[r2SCAN] Ba3SrIrO6(02-21) surface (R-3c, No. 167), O (out of BaSrO2) termination above Ba, Ir, Ba, O, O, BaSrO2 and O, from the bulk band edges: CBM depth below vacuum = 1.64 eV